Simulation summary

* a-Bi–Ti–La–O (20 at.% Bi, 11 at.% Ti, 6.8 at.% La and 62.2 at.% O): DFT-r2SCAN (remark: a learned potential made the glass) static dielectric constant 27.445
* ScP2S6 (R3, no. 146): r2SCAN+rVV10 rms displacement along one axis at 0 K (Sc) 0.052 Å, rms displacement along one axis at 0 K (P) 0.051 Å, rms displacement along one axis at 0 K (S) 0.059 Å